Calculated properties

Crystal  Space group  Method  Result
C₁₆H₁₄N₄O₂  No. 2  r²SCAN+rVV10  C 2p electron count per atom (filled states) 2.7; barycentre of the filled part of the C 2p band referenced to the valence band edge E_v -5.30 eV; H 1s electron count per atom (filled states) 0.7; barycentre of the filled part of the H 1s band referenced to the valence band edge E_v -6.41 eV; O 2p electron count per atom (filled states) 4.7; barycentre of the filled part of the O 2p band referenced to the valence band edge E_v -4.69 eV
Sc₂ZrZn₈  No. 71  r²SCAN  unsigned quadrupole coupling constant (QCC) of Zr 32.2 MHz; highest Zr NQR frequency 9.08 MHz
La₂Pd₆GaB  No. 59  r²SCAN  avg. Bader charge (La) 1.62 e; avg. Bader charge (Pd) -0.59 e; avg. Bader charge (Ga) 0.19 e; avg. Bader charge (B) 0.13 e
Cs₂NaIrF₆  No. 166  r²SCAN  computed min. direct gap 3.10 eV; computed band gap in the presence of spin-orbit coupling 2.77 eV